Computed values

## Pm-3m Fe4N(111) on Fddd TiSi2(001)
r²SCAN+rVV10 results
work of separation: 4.33 J/m2
shortest interfacial contact distance: 2.36 Å
work function difference (Fe₄N minus TiSi₂): 0.999 eV

## Pnnm NiSb2(101) on I4/mmm Rb2HgO2(001)
r²SCAN+rVV10 results
remark: this method failed a lab check: work of separation
work of separation: 0.287 J/m2

## Pnma Ir2Si(010) on Fd-3m Bi2Ir2O7(110)
r²SCAN+rVV10 results
work of separation: 2.23 J/m2
shortest interfacial contact distance: 1.68 Å
work function difference (Ir₂Si minus Bi₂Ir₂O₇): 0.861 eV

## Pnnm Pd₂B(010) on a P4/nmm BaZrN₂(001) substrate
r²SCAN+rVV10 results
remark: this method failed a lab check: work of separation
work of separation: 1.51 J/m2

## P21/c MoO2(10-1) on P63/mmc BN(0001)
r²SCAN+rVV10 results
remark: this method failed a lab check: work of separation
work of separation: 0.274 J/m2

## Fm-3m Ir(100) on I4/mmm Sr3Ti2O7(001)
r²SCAN+rVV10 results
remark: this method failed a lab check: work of separation
work of separation: 1.43 J/m2

## P-3m1 Co₂AlSi₂(01-11) on a P4/mmm MnPt(001) substrate, coincidence cell 2
r²SCAN+rVV10 results
work of separation: 3.67 J/m2
shortest interfacial contact distance: 2.44 Å
work function difference (Co₂AlSi₂ minus MnPt): -0.546 eV

## P4/mmm NbRu(101) on a Fm-3m Pd(111) substrate, coincidence cell 2
r²SCAN+rVV10 results
work of separation: 4.69 J/m2
shortest interfacial contact distance: 2.48 Å
work function difference (NbRu minus Pd): -0.748 eV

## Pnma SrNbO₃(010) on a Pm-3m BaMoO₃(100) substrate
r²SCAN+rVV10 results
work of separation: 3.26 J/m2
shortest interfacial contact distance: 2.02 Å
work function difference (SrNbO₃ minus BaMoO₃): -0.856 eV

## Ru(0001)/Ta₂C(01−11) interface
r²SCAN+rVV10 results
work of separation: 4.96 J/m2
work of adhesion (capped at twice the metal surface energy): 4.96 J/m2
contact angle: 58.0 deg
metal–substrate distance: 2.09 Å

## Pm-3m SrTiO₃(100) on a Fm-3m RbF(100) substrate
r²SCAN+rVV10 results
work of separation: 1.70 J/m2
shortest interfacial contact distance: 2.08 Å
interface dipole potential step ΔV: 2.49 eV

## Cmcm KCuO₂(010) on a P-3m1 La₂O₃(0001) substrate
r²SCAN+rVV10 results
work of separation: 0.203 J/m2
shortest interfacial contact distance: 2.69 Å
interface dipole potential step ΔV: -0.896 eV